First-principles data

At the r2SCAN+rVV10 level, RuAu3P3 (P1) shows a density of 11.37 g cm⁻³, an energy above the lowest-energy combination of other phases of 80 meV/atom, an energy of cohesion of 4.38 eV/atom and a density of states at the Fermi level of 0.21 per eV per atom.

At the r²SCAN level, Li2MgHfO4 (I-4m2) shows a density of 5.95 g cm⁻³, an energy above the lowest-energy combination of other phases of 13 meV/atom and an energy of cohesion of 5.81 eV/atom.

At the r²SCAN level, orthorhombic Tl5PbSi3 (No. 64) shows a density of 8.99 g cm⁻³, an energy above the lowest-energy combination of other phases of 41 meV/atom, an energy of cohesion of 2.99 eV/atom and a density of states at the Fermi level of 0.32 per eV per atom.

In experiments on Bi2O3 (monoclinic, P21/c), the cohesive energy is 3.573 eV per atom (0 K). In experiments on Bi2O3 (α (bismite), P21/c), the density is 9.371 g/cm³ (298 K, X-ray density). At the r²SCAN level, rhombohedral bismuth oxide (Bi2O3) (No. 146) shows a density of 8.08 g cm⁻³, an energy above the lowest-energy combination of other phases of 78 meV/atom and an energy of cohesion of 3.82 eV/atom.

At the r²SCAN level, orthorhombic Sr2FeAuS4 (No. 63) shows a density of 4.45 g cm⁻³, an energy above the lowest-energy combination of other phases of 107 meV/atom and an energy of cohesion of 4.26 eV/atom.

At the r2SCAN+rVV10 level, orthorhombic Al2RhSe5 (No. 55) shows a density of 5.00 g cm⁻³, an energy above the lowest-energy combination of other phases of 97 meV/atom and an energy of cohesion of 4.07 eV/atom.

According to HSEsol, orthorhombic Na4Li7Cu3SnTe9 (No. 20) has a density of 4.50 g cm⁻³ and an energy above the lowest-energy combination of other phases of 60 meV/atom.

At the r²SCAN level, weberite-type cadmium pyroantimonate shows a density of 7.03 g cm⁻³, an energy above the lowest-energy combination of other phases of 12 meV/atom and an energy of cohesion of 3.97 eV/atom.

At the r2SCAN+rVV10 level, monoclinic Sc2Ge2TeF13 (No. 14) shows a density of 4.23 g cm⁻³, an energy above the lowest-energy combination of other phases of 47 meV/atom and an energy of cohesion of 4.87 eV/atom.

At the r²SCAN level, orthorhombic ScVCoB6 (No. 55) shows a density of 4.91 g cm⁻³, an energy above the lowest-energy combination of other phases of -4 meV/atom, an energy of cohesion of 6.32 eV/atom and a density of states at the Fermi level of 0.41 per eV per atom.

According to r²SCAN, tetragonal NiGe6 (No. 139) has a density of 6.38 g cm⁻³, an energy above the lowest-energy combination of other phases of 286 meV/atom, an energy of cohesion of 3.78 eV/atom and a density of states at the Fermi level of 0.33 per eV per atom.

At the r²SCAN level, orthorhombic V3In2Sn5 (No. 26) shows a density of 7.29 g cm⁻³, an energy above the lowest-energy combination of other phases of 28 meV/atom, an energy of cohesion of 3.57 eV/atom and a density of states at the Fermi level of 0.30 per eV per atom.

According to r2SCAN+rVV10, Sc3InSe6 (P2) has a density of 4.93 g cm⁻³, an energy above the lowest-energy combination of other phases of 13 meV/atom and an energy of cohesion of 4.79 eV/atom.

According to r2SCAN+rVV10, Pt2In2Te5 (C2/m) has a density of 8.13 g cm⁻³, an energy above the lowest-energy combination of other phases of 38 meV/atom, an energy of cohesion of 3.76 eV/atom and a density of states at the Fermi level of 0.18 per eV per atom.

According to r²SCAN, Hf3Pd4Ge (Im-3m) has a density of 12.25 g cm⁻³, an energy of cohesion of 5.37 eV/atom and a density of states at the Fermi level of 0.851 per eV per atom.

According to r²SCAN, cubic InWO3 (No. 201) has a density of 7.98 g cm⁻³, an energy above the lowest-energy combination of other phases of 137 meV/atom and an energy of cohesion of 5.53 eV/atom.

Experiment gives Al2O3 (C2/m) a density of 3600 kg/m³, or 3.6 g/cm³ (θ, approximate value). Experiment gives Al2O3 (phase not stated) a cohesive energy of 6.386 eV per atom (heats of formation). At the r2SCAN+rVV10 level, theta-alumina shows a density of 3.64 g cm⁻³ and an energy of cohesion of 6.55 eV/atom.

According to r²SCAN, tetragonal ScHf2TiGe2 (No. 115) has a density of 8.82 g cm⁻³, an energy above the lowest-energy combination of other phases of 72 meV/atom, an energy of cohesion of 5.55 eV/atom and a density of states at the Fermi level of 0.44 per eV per atom.

According to r2SCAN+rVV10, monoclinic BiNbO3 (No. 4) has a density of 7.03 g cm⁻³, an energy above the lowest-energy combination of other phases of 63 meV/atom and an energy of cohesion of 5.82 eV/atom.

According to r2SCAN+rVV10, KPbP (P3m1) (no spin) has a density of 4.98 g cm⁻³ and an energy of cohesion of 2.91 eV/atom.

According to r²SCAN, tetragonal Cu2ZrO3 (No. 139) has a density of 5.49 g cm⁻³, an energy above the lowest-energy combination of other phases of 279 meV/atom, an energy of cohesion of 5.52 eV/atom and a density of states at the Fermi level of 0.08 per eV per atom.

According to r2SCAN+rVV10, tetragonal ScIn3S6 (No. 141) (nonmagnetic calculation) has a density of 4.13 g cm⁻³ and an energy of cohesion of 4.17 eV/atom.

At the r2SCAN+U level, orthorhombic PbMn2F6 (No. 31) shows a density of 5.10 g cm⁻³ and an energy above the lowest-energy combination of other phases of 53 meV/atom.

At the r2SCAN+rVV10 level, monoclinic ZrSe4 (No. 4) shows a density of 5.55 g cm⁻³, an energy above the lowest-energy combination of other phases of 11 meV/atom and an energy of cohesion of 4.34 eV/atom.